DFT results

Formula	Space group	Case	Method	Remark	Result
IrTe<sub>7</sub>Br<sub>7</sub>	P-1, no. 2	193Ir Mössbauer effect	r2SCAN+rVV10	-	Ir quadrupole splitting -0.57 mm/s; V<sub>zz</sub>(Ir) -3.69 ×10²¹ V/m²; Ir-site field-gradient asymmetry parameter 0.15
Au<sub>6</sub>Mg<sub>8</sub>Sc	R-3, no. 148	-	r2SCAN	-	size of the Au NMR quadrupolar coupling C<sub>Q</sub> 145 MHz; highest pure quadrupole resonance frequency of gold 73.7 MHz
Mo<sub>2</sub>SeS<sub>3</sub>	P3m1, no. 156	electron transport	HSE06 with spin–orbit coupling	-	highest power factor normalised by the relaxation time at 300 K 9.3 ×10¹⁰ W/(m K² s); highest power factor normalised by the relaxation time at 600 K 29 ×10¹⁰ W/(m K² s); highest power factor normalised by the relaxation time at 900 K 50 ×10¹⁰ W/(m K² s)
I4/mcm Ni2B(110) on Fd-3m Ge(111)	-	-	r2SCAN+rVV10	this method failed a lab check: work of separation	ideal work of separation 3.36 J/m2
1T-VS2	P-3m1	-	r2SCAN+rVV10	-	C<sub>12</sub> 34.6 GPa
Pt<sub>3</sub>Cu<sub>3</sub>Te<sub>8</sub>	R-3m, no. 166	-	r2SCAN+rVV10	-	V<sub>zz</sub>(Pt) -9.99 ×10²¹ V/m²; Pt-site field-gradient asymmetry parameter 0.64
film of P6<sub>3</sub>/mcm pentatitanium trisilicide (10-10) on R3m nickel(II) sulfide (11-20)	-	-	r2SCAN+rVV10	-	ideal work of separation 3.85 J/m2; shortest interatomic distance across the interface 2.22 Å; contact potential -1.77 eV
In<sub>2</sub>Mn<sub>3</sub>O<sub>8</sub>	P-1, no. 2	-	r2SCAN+U	-	atomic volume 11 Å³/atom
Al<sub>3</sub>Rh<sub>4</sub>Ni	P4/mmm, no. 123	-	r2SCAN	-	3d-projected electron count per Ni site in the occupied bands 8.6; nickel 3d band centre (filled states only, Fermi level at zero) -2.46 eV; 4d-projected electron count per Rh site in the occupied bands 8.5; rhodium 4d band centre (filled states only, Fermi level at zero) -3.05 eV; 3p-projected electron count per Al site in the occupied bands 2.1; aluminum 3p band centre (filled states only, Fermi level at zero) -4.33 eV
scheelite-type ZrSiO<sub>4</sub>	-	Nb-on-Zr substitution (NbZr)	HSE06	-	(0/-1) charge transition level below the CBM 0.99 eV
Ca2Ge	Pnma	V on Ca's site, site 4c at 0.15 0.25 0.58	HSE06	-	(+1/0) charge transition level above the VBM 0.03 eV; (+1/0) charge transition level below the CBM 0.71 eV; (0/-1) charge transition level above the VBM 0.67 eV; (0/-1) charge transition level below the CBM 0.07 eV
CaRuVO6	P-31c	-	r2SCAN with spin–orbit coupling	-	Ru orbital magnetic moment (spin quantization axis along [0.03 0 1]) -0.016 μB; V orbital magnetic moment (spin quantization axis along [0.03 0 1]) -0.001 μB; O orbital magnetic moment (spin quantization axis along [0.03 0 1]) 0.004 μB; Ru orbital magnetic moment (spin quantization axis along [1 0 −0.01]) -0.013 μB